Relaxed structures from a DFT study of the reaction AlCH3(g) → AlCH3* (adsorption of a growth species) on H-covered GaN(000-1)

They can include metastable forms and reference structures, such as a clean host or a free molecule. Learned potentials proposed many of the starting structures, and made any amorphous part.

A slab (AlCGa48H30N51), relaxed in r2SCAN+rVV10 with the first 45 atoms held:
131
Lattice="11.0051 0 0 -5.5026 9.5307 0 0 0 27.5" pbc="T T F"
H 0.884 0.057 6
H 2.359 0.795 6
H 7.762 2.325 6
H 6.386 3.234 6
H 7.861 3.972 6
H 2.26 5.502 6
H 0.884 6.411 6
H 2.359 7.149 6
H -3.243 8.679 6
N 1.834 0 6.337
N 7.337 3.177 6.337
N 1.834 6.354 6.337
H 7.337 0 6.707
H -0.917 1.588 6.707
H 4.586 1.588 6.707
H 1.834 3.177 6.707
H -0.917 4.765 6.707
H 4.585 4.765 6.707
H -3.668 6.354 6.707
H -0.917 7.942 6.707
H 4.585 7.942 6.707
Ga 1.834 0 8.277
Ga 7.337 0 8.277
Ga -0.917 1.588 8.277
Ga 4.586 1.588 8.277
Ga 1.834 3.177 8.277
Ga 7.337 3.177 8.277
Ga -0.917 4.765 8.277
Ga 4.585 4.765 8.277
Ga -3.668 6.354 8.277
Ga 1.834 6.354 8.277
Ga -0.917 7.942 8.277
Ga 4.585 7.942 8.277
N 3.668 0 8.915
N 9.171 0 8.915
N 0.917 1.588 8.915
N 6.42 1.588 8.915
N -1.834 3.177 8.915
N 3.668 3.177 8.915
N 0.917 4.765 8.915
N 6.42 4.765 8.915
N -1.834 6.354 8.915
N 3.668 6.354 8.915
N -4.585 7.942 8.915
N 0.917 7.942 8.915
Ga 3.673 3.179 10.849
Ga -1.839 6.354 10.846
Ga 3.673 9.528 10.849
Ga 3.662 0 10.863
Ga 0.92 1.579 10.859
Ga 6.422 1.597 10.859
Ga 9.165 3.177 10.863
Ga 0.918 4.766 10.861
Ga 6.419 4.764 10.868
Ga 3.667 6.354 10.861
Ga -4.586 7.943 10.868
Ga 0.918 7.941 10.861
N 7.338 0.004 11.496
N -0.915 1.589 11.505
N 4.587 1.587 11.505
N 1.836 3.173 11.496
N 7.336 3.181 11.521
N -0.919 4.769 11.508
N 4.582 4.77 11.521
N -3.667 6.353 11.518
N 1.834 6.354 11.514
N -0.919 7.938 11.508
N 4.582 7.937 11.521
N -3.669 9.526 11.521
Ga 7.346 0.033 13.426
Ga -0.898 1.593 13.443
Ga 4.604 1.585 13.444
Ga 1.844 3.146 13.426
Ga -0.925 4.768 13.441
Ga 1.841 6.354 13.448
Ga -0.926 7.941 13.441
Ga 7.328 3.191 13.469
Ga 4.579 4.778 13.467
Ga 7.318 6.354 13.461
Ga 4.58 7.93 13.467
Ga -3.676 9.517 13.47
N 9.176 0.008 14.113
N 0.922 1.587 14.117
N 6.425 1.591 14.117
N -1.817 3.186 14.102
N 3.673 3.17 14.114
N 0.916 4.747 14.071
N 6.406 4.778 14.126
N 6.406 7.93 14.125
N 0.916 7.962 14.071
N -1.817 9.523 14.103
N -1.831 6.355 14.163
N 3.644 6.354 14.171
Ga 3.588 0.026 16.032
Ga 9.205 0.023 16.037
Ga 9.088 3.145 16.029
Ga 3.701 3.15 16.039
Ga 0.992 4.685 15.959
Ga 0.991 8.022 15.958
Ga 0.976 1.492 16.08
Ga 6.477 1.683 16.08
Ga 6.429 4.707 16.086
Ga -1.931 6.353 16.08
Ga 3.589 6.353 16.131
Ga -4.575 7.998 16.086
N 7.369 0.039 16.66
N -0.886 1.623 16.665
N 4.616 1.551 16.666
N 1.865 3.137 16.662
N 7.365 3.212 16.719
N 4.558 4.762 16.694
N 1.715 6.355 16.71
N 7.278 6.352 16.708
N 4.559 7.942 16.694
N -3.64 9.493 16.718
N -0.793 4.911 16.896
N -0.797 7.803 16.888
H 7.361 0.007 17.683
H -0.914 1.612 17.689
H 4.588 1.562 17.691
H 1.857 3.168 17.686
H 4.568 4.718 17.718
H 7.282 6.352 17.732
H 4.572 7.986 17.717
H -1.097 4.426 17.752
H -1.095 8.279 17.753
Al 0.245 6.357 17.862
C 0.105 6.363 19.79
H -0.922 6.18 20.127
H 0.742 5.593 20.238
H 0.417 7.325 20.211

A slab (AlCGa48H30N51), relaxed in r2SCAN+rVV10 with the first 45 atoms held:
131
Lattice="11.0051 0 0 -5.5026 9.5307 0 0 0 27.5" pbc="T T F"
H 0.884 0.057 6
H 2.359 0.795 6
H 7.762 2.325 6
H 6.386 3.234 6
H 7.861 3.972 6
H 2.26 5.502 6
H 0.884 6.411 6
H 2.359 7.149 6
H -3.243 8.679 6
N 1.834 0 6.337
N 7.337 3.177 6.337
N 1.834 6.354 6.337
H 7.337 0 6.707
H -0.917 1.588 6.707
H 4.586 1.588 6.707
H 1.834 3.177 6.707
H -0.917 4.765 6.707
H 4.585 4.765 6.707
H -3.668 6.354 6.707
H -0.917 7.942 6.707
H 4.585 7.942 6.707
Ga 1.834 0 8.277
Ga 7.337 0 8.277
Ga -0.917 1.588 8.277
Ga 4.586 1.588 8.277
Ga 1.834 3.177 8.277
Ga 7.337 3.177 8.277
Ga -0.917 4.765 8.277
Ga 4.585 4.765 8.277
Ga -3.668 6.354 8.277
Ga 1.834 6.354 8.277
Ga -0.917 7.942 8.277
Ga 4.585 7.942 8.277
N 3.668 0 8.915
N 9.171 0 8.915
N 0.917 1.588 8.915
N 6.42 1.588 8.915
N -1.834 3.177 8.915
N 3.668 3.177 8.915
N 0.917 4.765 8.915
N 6.42 4.765 8.915
N -1.834 6.354 8.915
N 3.668 6.354 8.915
N -4.585 7.942 8.915
N 0.917 7.942 8.915
Ga 9.171 0 10.85
Ga 3.668 3.177 10.849
Ga -1.834 6.354 10.849
Ga 3.666 0 10.861
Ga 0.918 1.586 10.861
Ga 6.422 1.593 10.864
Ga 9.165 3.177 10.864
Ga 0.919 4.77 10.864
Ga 6.422 4.76 10.864
Ga 3.663 6.353 10.864
Ga -4.584 7.945 10.86
Ga 0.92 7.938 10.864
N 1.835 -0.001 11.51
N 7.337 0 11.5
N -0.916 1.589 11.504
N 4.585 1.587 11.504
N 1.834 3.176 11.504
N 7.336 3.177 11.518
N -0.918 4.766 11.502
N 4.585 4.765 11.502
N -3.67 6.356 11.504
N 1.835 6.354 11.517
N -0.918 7.943 11.504
N 4.588 7.942 11.504
Ga 1.836 0.001 13.449
Ga 7.325 0 13.441
Ga -0.918 1.596 13.445
Ga 4.591 1.585 13.444
Ga 1.828 3.18 13.444
Ga -0.912 4.754 13.444
Ga 4.59 4.775 13.444
Ga 7.33 6.351 13.444
Ga -0.911 7.946 13.444
Ga 4.585 7.935 13.444
Ga 7.337 3.177 13.472
Ga 1.835 6.353 13.47
N 3.668 0.001 14.105
N 0.919 1.586 14.097
N 6.413 1.58 14.1
N -1.826 3.177 14.101
N 3.669 3.177 14.098
N 0.912 4.756 14.098
N 6.415 4.776 14.099
N -1.835 6.352 14.094
N 3.679 6.354 14.099
N -4.583 7.946 14.107
N 0.912 7.95 14.095
N 3.666 9.53 14.092
Ga 9.164 0.003 16.013
Ga 0.921 1.563 16.033
Ga 3.667 3.181 16.019
Ga -1.829 6.347 16.014
Ga -4.569 7.973 16.04
Ga -1.867 9.519 16.044
Ga 6.46 1.651 16.06
Ga 9.093 3.177 16.068
Ga 6.452 4.699 16.058
Ga 0.951 4.831 16.061
Ga 3.591 6.35 16.061
Ga 0.96 7.877 16.054
N 4.582 1.583 16.642
N 10.081 1.59 16.62
N 1.83 3.176 16.627
N -0.918 4.762 16.642
N 4.586 4.767 16.642
N -3.67 6.355 16.639
N -0.91 7.937 16.624
N 4.585 7.941 16.632
N 1.829 9.529 16.638
N 1.836 0.006 16.734
N 7.331 3.179 16.683
N 1.834 6.353 16.679
H -0.857 1.543 17.643
H 1.812 3.137 17.65
H -0.92 7.924 17.643
H 4.584 1.598 17.663
H -0.921 4.776 17.662
H 4.575 4.752 17.662
H -3.65 6.35 17.659
H 4.581 7.985 17.653
H 1.857 9.528 17.658
Al 1.598 0.186 18.673
H -2.325 7.613 19.127
H -1.407 9.12 19.288
C -2.388 8.655 19.475
H -2.49 8.61 20.563

A slab (AlCGa48H30N51), relaxed in r2SCAN+rVV10 with the first 45 atoms held:
131
Lattice="11.0051 0 0 -5.5026 9.5307 0 0 0 27.5" pbc="T T F"
H 0.884 0.057 6
H 2.359 0.795 6
H 7.762 2.325 6
H 6.386 3.234 6
H 7.861 3.972 6
H 2.26 5.502 6
H 0.884 6.411 6
H 2.359 7.149 6
H -3.243 8.679 6
N 1.834 0 6.337
N 7.337 3.177 6.337
N 1.834 6.354 6.337
H 7.337 0 6.707
H -0.917 1.588 6.707
H 4.586 1.588 6.707
H 1.834 3.177 6.707
H -0.917 4.765 6.707
H 4.585 4.765 6.707
H -3.668 6.354 6.707
H -0.917 7.942 6.707
H 4.585 7.942 6.707
Ga 1.834 0 8.277
Ga 7.337 0 8.277
Ga -0.917 1.588 8.277
Ga 4.586 1.588 8.277
Ga 1.834 3.177 8.277
Ga 7.337 3.177 8.277
Ga -0.917 4.765 8.277
Ga 4.585 4.765 8.277
Ga -3.668 6.354 8.277
Ga 1.834 6.354 8.277
Ga -0.917 7.942 8.277
Ga 4.585 7.942 8.277
N 3.668 0 8.915
N 9.171 0 8.915
N 0.917 1.588 8.915
N 6.42 1.588 8.915
N -1.834 3.177 8.915
N 3.668 3.177 8.915
N 0.917 4.765 8.915
N 6.42 4.765 8.915
N -1.834 6.354 8.915
N 3.668 6.354 8.915
N -4.585 7.942 8.915
N 0.917 7.942 8.915
Ga 9.171 0 10.849
Ga 3.668 3.177 10.85
Ga -1.834 6.354 10.849
Ga 3.663 0 10.864
Ga 0.919 1.584 10.864
Ga 6.422 1.594 10.864
Ga 9.166 3.176 10.864
Ga 0.919 4.768 10.86
Ga 6.423 4.761 10.864
Ga 3.666 6.354 10.861
Ga -4.582 7.947 10.864
Ga 0.918 7.94 10.861
N 1.834 0 11.517
N -0.917 1.588 11.503
N 4.586 1.588 11.5
N 1.833 3.179 11.505
N 7.337 3.177 11.519
N -0.915 4.765 11.505
N 4.585 4.767 11.504
N -3.668 6.354 11.502
N 1.834 6.354 11.511
N -0.916 7.942 11.504
N 4.584 7.941 11.504
N 1.834 9.53 11.504
Ga 7.33 0.004 13.444
Ga -0.911 1.598 13.444
Ga 4.592 1.578 13.441
Ga 1.829 3.173 13.445
Ga -0.916 4.759 13.444
Ga 4.593 4.768 13.445
Ga 1.833 6.357 13.449
Ga 7.325 6.352 13.443
Ga 4.591 7.938 13.444
Ga -0.917 7.95 13.444
Ga 1.833 0 13.47
Ga 7.337 3.178 13.472
N 3.677 0 14.096
N 9.171 0.001 14.098
N 0.912 1.598 14.101
N 6.416 1.579 14.101
N -1.822 3.178 14.1
N 3.669 3.174 14.091
N 0.919 4.769 14.107
N 6.415 4.773 14.102
N -1.835 6.352 14.095
N 3.665 6.354 14.101
N 0.917 7.943 14.104
N 6.414 7.933 14.098
Ga 9.175 0.002 16.018
Ga 3.675 3.171 16.013
Ga 0.94 4.791 16.039
Ga 3.642 6.341 16.035
Ga -1.842 6.354 16.015
Ga 0.925 7.912 16.044
Ga 3.591 0.004 16.056
Ga 0.954 1.52 16.063
Ga 6.455 1.655 16.061
Ga 9.098 3.172 16.059
Ga 6.459 4.697 16.068
Ga -4.545 8.003 16.058
N -0.915 1.59 16.642
N 4.588 1.582 16.639
N 1.835 3.173 16.629
N -0.912 4.766 16.641
N 4.59 4.759 16.622
N 7.334 6.351 16.642
N -0.924 7.944 16.625
N 4.585 7.937 16.631
N 1.834 9.527 16.639
N 7.343 3.173 16.683
N 1.835 6.361 16.732
N -3.669 9.527 16.68
H 4.514 4.78 17.645
H -0.925 7.935 17.645
H 7.345 0 17.66
H 4.571 1.606 17.66
H 10.082 1.575 17.662
H 1.876 3.212 17.651
H -0.925 4.774 17.662
H -3.657 6.356 17.662
H 4.577 7.916 17.654
Al 2.066 6.186 18.672
H 0.519 8.368 19.101
H -0.366 6.854 19.343
C 0.615 7.338 19.475
H 0.758 7.418 20.557

A slab (AlCGa48H30N51), relaxed in r2SCAN+rVV10 with the first 45 atoms held:
131
Lattice="11.0051 0 0 -5.5026 9.5307 0 0 0 27.5" pbc="T T F"
H 0.884 0.057 6
H 2.359 0.795 6
H 7.762 2.325 6
H 6.386 3.234 6
H 7.861 3.972 6
H 2.26 5.502 6
H 0.884 6.411 6
H 2.359 7.149 6
H -3.243 8.679 6
N 1.834 0 6.337
N 7.337 3.177 6.337
N 1.834 6.354 6.337
H 7.337 0 6.707
H -0.917 1.588 6.707
H 4.586 1.588 6.707
H 1.834 3.177 6.707
H -0.917 4.765 6.707
H 4.585 4.765 6.707
H -3.668 6.354 6.707
H -0.917 7.942 6.707
H 4.585 7.942 6.707
Ga 1.834 0 8.277
Ga 7.337 0 8.277
Ga -0.917 1.588 8.277
Ga 4.586 1.588 8.277
Ga 1.834 3.177 8.277
Ga 7.337 3.177 8.277
Ga -0.917 4.765 8.277
Ga 4.585 4.765 8.277
Ga -3.668 6.354 8.277
Ga 1.834 6.354 8.277
Ga -0.917 7.942 8.277
Ga 4.585 7.942 8.277
N 3.668 0 8.915
N 9.171 0 8.915
N 0.917 1.588 8.915
N 6.42 1.588 8.915
N -1.834 3.177 8.915
N 3.668 3.177 8.915
N 0.917 4.765 8.915
N 6.42 4.765 8.915
N -1.834 6.354 8.915
N 3.668 6.354 8.915
N -4.585 7.942 8.915
N 0.917 7.942 8.915
Ga 9.171 0 10.849
Ga 3.668 3.177 10.849
Ga -1.835 6.354 10.849
Ga 3.666 0 10.86
Ga 0.918 1.587 10.861
Ga 6.423 1.593 10.864
Ga 9.165 3.177 10.864
Ga 0.919 4.77 10.864
Ga 6.422 4.76 10.864
Ga 3.663 6.353 10.864
Ga -4.584 7.944 10.861
Ga 0.92 7.938 10.864
N 1.834 0.001 11.511
N 7.337 0 11.503
N -0.916 1.588 11.504
N 4.585 1.586 11.505
N 1.834 3.176 11.504
N 7.337 3.176 11.519
N -0.918 4.765 11.5
N 4.585 4.765 11.502
N -3.669 6.355 11.504
N 1.834 6.354 11.517
N -0.918 7.944 11.504
N 4.587 7.942 11.504
Ga 1.832 0.002 13.449
Ga 7.326 0 13.444
Ga -0.917 1.596 13.445
Ga 4.591 1.584 13.444
Ga 1.828 3.18 13.444
Ga -0.911 4.755 13.441
Ga 4.593 4.775 13.443
Ga 7.331 6.349 13.445
Ga -0.911 7.946 13.444
Ga 4.586 7.935 13.444
Ga 7.336 3.177 13.472
Ga 1.835 6.355 13.47
N 3.664 0 14.107
N 9.17 0.001 14.098
N 0.917 1.588 14.105
N 6.413 1.579 14.1
N -1.824 3.176 14.101
N 3.67 3.177 14.095
N 0.912 4.757 14.095
N 6.415 4.773 14.102
N -1.832 6.352 14.092
N 3.679 6.354 14.098
N -4.584 7.946 14.098
N 0.911 7.952 14.1
Ga 0.943 1.566 16.044
Ga 3.672 3.185 16.014
Ga -1.833 6.346 16.014
Ga -4.565 7.958 16.034
Ga -1.869 9.529 16.04
Ga 3.665 9.528 16.019
Ga 6.461 1.65 16.058
Ga 9.096 3.18 16.061
Ga 6.458 4.698 16.067
Ga 0.953 4.835 16.054
Ga 3.595 6.35 16.06
Ga 0.959 7.877 16.061
N 7.335 0 16.642
N -0.911 1.588 16.642
N 4.584 1.586 16.64
N 1.836 3.186 16.624
N -0.913 4.761 16.639
N 4.589 4.767 16.642
N -3.666 6.347 16.621
N -0.916 7.942 16.632
N 4.588 7.94 16.627
N 7.338 3.171 16.683
N 1.835 6.354 16.68
N -3.674 9.53 16.734
H 1.85 3.183 17.644
H -3.658 6.427 17.644
H 4.58 1.606 17.661
H 10.081 1.582 17.662
H -0.925 4.786 17.659
H 4.579 4.757 17.663
H -0.953 7.917 17.654
H 4.63 7.941 17.65
H 1.851 9.528 17.662
Al -3.713 9.231 18.674
H 2.752 2.123 19.192
H 0.98 2.169 19.221
C 1.855 1.551 19.476
H 1.868 1.489 20.568
